Calculated properties

According to r2SCAN+U, orthorhombic F6FeTl2Zn (Immm) has a volume of 14.3 Å3/atom.
According to r²SCAN, rhombohedral B6Ba2O12Sr (R-3c) has a closest B–O contact distance of 1.32 angstrom, a closest Sr–O contact distance of 2.51 angstrom and a closest Ba–O contact distance of 2.78 angstrom.
According to r²SCAN, tetragonal AgCu6Pd (P4/mmm) has an elastic stiffness C11 of 197 GPa, an elastic stiffness C12 of 132 GPa, an elastic stiffness C13 of 136 GPa, an elastic stiffness C33 of 195 GPa, an elastic stiffness C44 of 85.1 GPa and an elastic stiffness C66 of 81.4 GPa.
According to r2SCAN + spin-orbit coupling, orthorhombic C2HN3 (Cmc21) has a VB spin splitting of 0.00 meV and a SOC-induced conduction-band spin splitting of 0.00 meV.
At the r²SCAN level, orthorhombic Al2H6K2O7 (Aea2) shows a hole eff. mass (c direction) of 4.1 m_e, a m_h* along b of 7.2 m_e and a m*_h,a of 15 m_e.
At the r2SCAN+rVV10 level, monoclinic PdSnTe4 (P2/m) (remark: metallic, and in good metals electrons carry most of the heat) shows a bulk modulus divided by modulus of rigidity of 2.58, a speed of sound (longitudinal) of 3.36 km/s, a shear-wave speed c_s of 1.70 km/s, a v_m of 1.91 km/s, a Debye temperature T_D of 188 K and a minimum phonon thermal conductivity of 0.41 W/(m·K).
According to r²SCAN, Y6AgAl (I4/mmm) has an unscreened plasma frequency of 1.94 eV, an RMS Fermi velocity of 2.64 ×10⁵ m/s, a ρ·λ of 38.7 ×10⁻¹⁶ Ω m², a minimum plasma frequency of 0.55 eV, a max. plasma freq. of 2.34 eV and a resistivity scaling figure of merit ρλ for the best axis of 26.8 ×10⁻¹⁶ Ω m².
At the r²SCAN level, monoclinic Al3C3Mn4Ta2 (C2/c) shows an abs(m_spin) on Mn (SOC) of 2.15 Bohr magnetons.